Calculated properties

formula & symmetry & system & method & result \\
\hline
C-type Gd2O3 & - & vanadium replacing gadolinium (site 2 of 2), 1 out of 16 & r2SCAN0 & calculated highest occupied to lowest unoccupied eigenvalue gap 4.892 eV; net spin magnetization integrated over the cell 107 μB; maximum spin magnetic moment on a single atom 6.889 μB \\
AcAsAuH & P3m1, no. 156 & nickel replacing gold, 1 out of 8 & HSE06 hybrid DFT & calculated highest occupied to lowest unoccupied eigenvalue gap 0.000 eV \\